First-principles data

## amorphous mixed oxide of indium, gallium and zinc in the atomic proportions 1:3:6, O atom (bonded to 1 Ga and 3 Zn; 2.56 Å from the defect) at an O vacancy holding one H (charge -1; as H on metal; the missing O was bonded to 4 Zn; nearest metals Zn at 1.6 Å, Zn at 1.8 Å, Zn at 1.8 Å, Zn at 2.3 Å and Zn at 3.1 Å)
HSE06 on r2SCAN geometries results
remark: such values missed their lab check; a learned potential made the glass; metals trap two of the electrons, and in HSE06 such forms are almost never as stable as charge +1
¹⁷O quadrupole coupling constant (C_Q): -3.64 MHz

## bare diamond(100), with symmetric dimers (2×1), Cl atom (bonded to Mo, and to C of the surface) of intact adsorbed MoO2Cl2, coverage 0.99 per nm²
r2SCAN ΔSCF on r2SCAN+rVV10 geometries results
remark: not checked against measurements; partly dissociated, with a bond stretched by over 18%
Cl 2p3/2 binding energy shift relative to Cl bonded to Mo in gas-phase MoO2Cl2: -0.95 eV
initial-state component of the Cl 2p3/2 binding energy shift with respect to Cl bound to Mo in gaseous MoO2Cl2: 0.56 eV
final-state effect on the Cl 2p3/2 core-electron binding energy shift from Cl bonded to Mo in gaseous MoO2Cl2: -1.51 eV

## amorphous mixed oxide of indium, gallium and zinc in the atomic proportions 1:1:2, Zn atom (bonded to 4 O; 2.52 Å from the defect) at interstitial H (charge -1; as a hydroxyl; nearest metals Zn at 2.5 Å, Ga at 2.5 Å, Zn at 2.6 Å, Ga at 2.7 Å and Zn at 2.8 Å)
HSE06 on r2SCAN geometries results
remark: such values missed their lab check; a learned potential made the glass; metals trap two of the electrons, and in HSE06 such forms are almost never as stable as charge +1; includes a lasting rearrangement of the glass
C_Q (e²qQ/h) of ⁶⁷Zn: 12.5 MHz

## ceria (cerium dioxide), Pd(i) center
G0W0 from r2SCAN + r2SCAN relaxation energies results
remark: a lower state may be missing; less sure for a partly filled d or f shell; r2SCAN misplaces the host's 4f levels; an unsure finite-size correction; a charge may not be stable; the host's gap may be too narrow; not converged with the cell's size; not checked against measurements
E(4+/3+) - E_VBM: 1.03 eV